Simulation summary

compound  symmetry  functional  formation energy [eV/atom]
PbSi5Sn2  Cmm2  r2SCAN  0.2
IrNV3  Pm-3m  r2SCAN  -0.8
Bi3PS3Te3  Pm  rev-vdW-DF2  -0.2
Al5NbPtRu5  I-4m2  HSE06  -1.0